Simulation summary

DFT-LDA run on aluminum sulfide (Cc) finished: calculated band gap = 2.70 eV; vs observed: Al2S3 (wurtzite): band gap = 4.1 eV (298 K)
rSCAN run on MgBe₂As₂ (P-3m1) finished: calculated band gap = 0.79 eV